Simulation summary

orthorhombic TiZnN₂ (Pna2₁)
functional: the Bethe-Salpeter equation (on r²SCAN's bands)
BSE-calculated electron–hole binding energy of the lowest-lying spin-singlet exciton: 0.338 eV
energy of the first bright exciton relative to the lowest singlet exciton: 0.000 meV
energy of the first non-dark singlet exciton relative to the lowest singlet: 0.000 meV
total oscillator strength of the lowest bright exciton: 1.77 per nm³
oscillator strength of the first bright exciton along its strongest polarization direction: 5.3 per nm³
energy of the lowest singlet exciton relative to the lowest triplet: 29.2 meV